Simulation summary

According to transition-state theory on r²SCAN+rVV10, O_1 on Ru(0001) (remark: this method missed its lab check on barriers) has a rate per path of hopping in the easiest direction (25 °C) of 1.2 s⁻¹, a rate per path of hopping in the easiest direction (100 °C) of 470 s⁻¹, a rate per path of hopping in the easiest direction (250 °C) of 440000 s⁻¹ and a rate per path of hopping in the easiest direction (400 °C) of 1.9e+07 s⁻¹.